When the (111) face of cubic In3La (Pm-3m, No. 221) is calculated with RPBE (remark: on (111), next to In and La), the dissociative adsorption barrier of gas-phase H2 (RPBE) is 0.609 eV, the dissociation barrier of adsorbed H2 (RPBE) is 0.68 eV, the RPBE transition-state energy for H2 dissociation is 0.61 eV and the RPBE energy of H2 fragments coadsorbed on neighboring sites is 0.27 eV.
We ran DFT (r2SCAN) on trigonal Al2Mg2Te2S3 (P-3m1, No. 164) and found that its shear elastic modulus is 16 GPa and its modulus of elasticity in tension is 40 GPa.
We ran DFT (r2SCAN) on tetragonal PtOs3 (I4/mmm, No. 139) and found that its mean E_vac for a set of vacancies is 1.71 eV.
We ran DFT (r2SCAN) on NaLiBi2 (P4/mmm) and found that its heat of formation is -0.4 eV per atom.
When Zr16In8CN8 (P3m1) (no spin) is calculated with DFT (r2SCAN), the heat of formation is -1.2 eV per atom.
When the (010) surface of Cu4ZnGe2S7 (Cc) is calculated with DFT (r2SCAN), the γ_surf is 0.5 J/m^2.
When the (110) face of orthorhombic TlNbHf2 (Cmcm, No. 63) (slab: large) is calculated with RPBE, the hydrogen adsorption energy calculated with the RPBE functional is -0.85 eV.
When monoclinic Au3K3I8 (C2/c, No. 15) is calculated with r²SCAN+rVV10, the heat of formation is -0.8 eV per atom.
When the (100) face of sulvanite-type copper tantalum selenide is calculated with DFT (r2SCAN) (remark: may be polar), the γ_surf is 0.6 J/m^2.
When columbite-type zinc metavanadate is calculated with DFT (r2SCAN), the heat of formation is -2.3 eV per atom.
When cubic Pd7Li (Fm-3m, No. 225) is calculated with DFT (r2SCAN), the heat of formation is -0.2 eV per atom.
When orthorhombic Pd3Te2 (Cmcm, No. 63) is calculated with r²SCAN+rVV10, the D_calc is 9.77 g/cm^3, the ΔE vs. competing phases is 45 meV per atom, the atomisation energy per atom is 4.01 eV per atom and the density of states at the Fermi energy is 0.53 per eV per atom. Experimentally, it has a density of 9.87 g/cm³ (Rh3Te2 type, X-ray density, X-ray diffraction).